## rhombohedral Pd4In3Al (R3), neutral Pd antisite on the Al site, 32-atom host supercell
DFT-PBEsol results
DOS near EF (about ±0.4 eV): 0.386 states/eV per atom

## ScSe (P63/mmc), neutral Sc vacancy, 32-atom cell
SG4 results
DOS near EF (about ±0.4 eV): 0.437 states/eV per atom

## NiAs-type NiPo, neutral interstitial Po, 32-atom host supercell
r2SCAN-L results
DOS near EF (about ±0.4 eV): 0.683 states/eV per atom

## monoclinic YPdGe2 (C2/m), substitutional Pt impurity at the Pd site, 1-in-8 replacement
DFT-HSE06 results
remark: doubtful: the cells may differ in a second way, such as a distortion that only some of them made, so their differences needn't come from the stated change
DOS near EF (about ±0.4 eV): 0.255 states/eV per atom